DFT results

DFT-r2SCAN predicts that Ag2 Ir1 O5 (C2/c, no. 15) has an abs. cross section per particle volume (small sphere in water, 400–700 nm) of 43 μm²/μm³ and an abs. cross section per particle volume (small sphere in water, 700–1350 nm) of 6.4 μm²/μm³.
DFT-r2SCAN predicts that Sc3Ga2 (P4/mbm) has an abs. cross section per particle volume (small sphere in water, 400–700 nm) of 24 μm²/μm³ and an abs. cross section per particle volume (small sphere in water, 700–1350 nm) of 5.4 μm²/μm³.